[GGA-PBEsol] CdZn3Se4 [I-42m]: Voigt–Reuss–Hill shear modulus = 24.46 GPa, modulus of elasticity (Hill average) = 64.82 GPa, elastic constant C11 = 82.07 GPa, elastic constant C12 = 51.87 GPa, elastic constant C13 = 51.77 GPa
[N12] Y2AlCo3 [R-3m]: ΔE_f = -0.32 eV per atom
[rev-vdW-DF2] W3CrO12 [Cm], pressurized to 5 GPa (remark: doubtful): conduction-band effective mass = 1.38 mₑ
[GGA-PBEsol] La4ScSbSe2 [P2/m]: mass density = 6.170 g/cc, mean nearest-neighbour distance = 3.036 angstrom, a = 6.741 angstrom, lattice parameter b = 4.249 angstrom, lattice parameter c = 8.726 angstrom, lattice angle β of the conventional cell = 108.6 degrees
[mBEEF] MnFe3Pd3Ni [Pmm2]: degree of spin polarisation around E_F = -57.79 %, largest local magnetic moment (spin contribution) = 3.950 Bohr magnetons
[PET-OMAD-S (machine-learned potential)] In4SnSb2Se [Aem2]: aggregate shear-wave velocity V_S = 1.677 km/s, elastic-constant Debye temperature T_D = 173.6 K
[r²SCAN-L] LiYbSn [P-6m2], on the lattice of LiYbPb: density of states within about 0.2 eV of the Fermi energy = 0.442 states/eV per atom
[r²SCAN+D4] C6H8F4Hg2N2 [P-1] (remark: doubtful): conduction-band effective mass = 1.35 mₑ